Within r²SCAN, Au6 Ba12 Mg1 (Im-3) is found to have an electrons outside the atoms per formula unit of 0.72. O1 Y6 (Pnma) was studied in r²SCAN, where its electrons outside the atoms per formula unit equals 0.17. Within r²SCAN, Ca2 Sr7 (P-62m) is found to have an electrons outside the atoms per formula unit of 0.18. Au1 Mg5 (Cmmm) was studied in r²SCAN, where its electrons outside the atoms per formula unit equals 0.30.